Simulation summary

KNbOF3 (P4mm)
functional: DFT (PBEsol)
volume per atom: 18.3 Å^3/atom

BiFeSiO$_{5}$ (No. 15)
functional: r2SCAN meta-GGA
mass density: 6.52 g/cc
E$_{compound}$ − E$_{competing}$ phases: 58 meV/atom
E$_{coh}$ per atom: 5.27 eV atom⁻¹

CsI$_{2}$Br (No. 31)
functional: HSE06 hybrid DFT
theoretical minimum direct band gap: 3.18 eV
mass density: 3.39 g/cc
E$_{compound}$ − E$_{competing}$ phases: 11 meV/atom

Ca$_{2}$BiO$_{4}$ (No. 55)
functional: r2SCAN meta-GGA
total DOS at the Fermi energy: 0.306 per eV per atom

SrIn$_{2}$Ta$_{2}$O$_{7}$ (No. 12)
functional: r2SCAN+rVV10
B$_{0}$: 86 GPa

CaAl$_{2}$SiO$_{6}$ (No. 14)
functional: DD-r2SCANH
theoretical band gap E$_{g}$: 8.78 eV

CdSO4 (I-4)
functional: r2SCAN meta-GGA
net magnetic moment μ: 0.00 μ_B/atom

Ba2ZnB6O12 (P-1, No. 2)
functional: r2SCAN meta-GGA
mass density: 3.82 g/cc
E$_{compound}$ − E$_{competing}$ phases: 9 meV/atom
E$_{coh}$ per atom: 6.37 eV atom⁻¹

HfNi3 (R-3m)
functional: r2SCAN meta-GGA
mass density: 11.70 g/cc
E$_{compound}$ − E$_{competing}$ phases: -57 meV/atom
E$_{coh}$ per atom: 5.58 eV atom⁻¹
total DOS at the Fermi energy: 0.24 per eV per atom

Zn$_{2}$Fe$_{2}$S$_{5}$ (No. 1)
functional: r2SCAN meta-GGA
mass density: 3.61 g/cc
E$_{compound}$ − E$_{competing}$ phases: 76 meV/atom
E$_{coh}$ per atom: 3.66 eV atom⁻¹

KCuS (No. 62)
functional: HSE06 hybrid DFT
theoretical band gap E$_{g}$: 2.97 eV

Rb$_{3}$Mn$_{2}$Br$_{7}$ (No. 173)
functional: r2SCAN meta-GGA
remark: the magnetic order is undecided
largest atomic magnetic moment: 4.50 Bohr magnetons
saturation magnetic polarisation J$_{s}$: 0.00 T
ferromagnetic stabilization energy relative to the lowest competing magnetic order: -11 meV per magnetic atom

Sr$_{2}$Ni$_{5}$O$_{12}$ (No. 2), nonmagnetic calculation
functional: r2SCAN+rVV10
E$_{form}$: -1.46 eV atom⁻¹

Rb2K4Te3 (I4/mmm)
functional: r2SCAN meta-GGA
volume per atom: 47.7 Å^3/atom

LaAl$_{2}$Ge$_{2}$ (No. 164)
functional: the RPA on formation and cohesion (on PBEsol's orbitals)
ΔE$_{f}$^RPA: -0.53 eV atom⁻¹

GaSe$_{3}$S$_{3}$Br$_{3}$ (No. 12)
functional: r2SCAN+D4
mass density: 3.28 g/cc
E$_{compound}$ − E$_{competing}$ phases: 25 meV/atom